Computed values

Compound & Symmetry & Case & Theory & Remark & Result \\
\hline
AgHg2TlS4 & I-42m & Pb substituting for Ag, 1 in 4 & PBEsol+D3(BJ) & - & calculated electronic gap between occupied and empty levels 0.000 eV \\
Ge3Si13 & Pmm2 & neutral Li interstitial defect, Ge-rich limit, 32-atom supercell & r2SCAN & doubtful: it includes the strain energy of another functional's geometry & E_form 0.28 eV \\
MgCs2Si & Cmcm & - & PET-OMat-S (machine-learned potential) & - & bulk elastic modulus 10 GPa \\
Ge9C (11-20) surface & R3m & film thickness 3.9 Å & r2SCAN & - & electron affinity χ 4.38 eV \\